DFT results

According to DFT-r2SCAN, ScCsTe₂O₈ (P3̄m1) (on the lattice of ScCsSe2O8) has an effective mass of electrons of 0.56 m_0.